First-principles data

According to PET-OMat-S (machine-learned potential), La₂RuPtSi₆ in Amm2, no. 38 has a volume of 18.4 Å3/atom. At the DFT-r2SCAN level, LaCo₂B₂ in I4/mmm, no. 139 (-1% biaxial strain in the (001) plane) shows a volume of 13.0 Å3/atom. At the DFT (LDA) level, K₂ZrTaO₆ in Fm3̄m, no. 225 shows a volume of 13.2 Å3/atom. At the DFT (LDA) level, HfTiSe₂Te₂ in P3m1, no. 156 shows a volume of 24.1 Å3/atom.